Simulation summary

Formula & Case & Method & Remark & Reaction energy (electronic) [eV] & Reaction free energy at 200 °C with each gas at 1 bar [eV] & Reaction free energy at 300 °C with each gas at 1 bar [eV] & Reaction free energy at 400 °C with each gas at 1 bar [eV] \\
\hline
the reaction Sc(MeCp)3(g) + 3 AlH3(N(CH3)3)(g) → Al3Sc(s) + 3 cyclo[C(CH2)CHCHCHCH](g) + 3 N(CH3)3(g) + 6 H2(g) & - & r2SCAN+rVV10//rev-vdW-DF2 & this method missed its lab check, putting depositions too far uphill & 6.20 & 0.61 & -0.41 & -1.44 \\
reaction WOCl4(g) + 7 SiHCl3(g) → WSi2(s) + 4 SiCl4(g) + SiCl3OH(g) + 6 HCl(g) & - & RPBE//rev-vdW-DF2 & this method missed its lab check, putting depositions too far uphill & 1.45 & 0.00 & -0.30 & -0.60 \\
reaction Ru(C6H6)(chd)(g) → Ru(s) + 2 C6H6(g) + H2(g) & chd: 1,3-cyclohexadiene & r2SCAN+rVV10//rev-vdW-DF2 & this method missed its lab check, putting depositions too far uphill & -0.88 & -2.41 & -2.68 & -2.95 \\
conversion of one MoBr$_{4}$(g) with 4 SiH(CH$_{3}$)$_{3}$(g) to Mo(s), releasing 4 SiBr(CH$_{3}$)$_{3}$(g) and 2 H$_{2}$(g) & - & optB88-vdW//rev-vdW-DF2 & this method missed its lab check, putting depositions too far uphill & -2.92 & -3.23 & -3.28 & -3.34 \\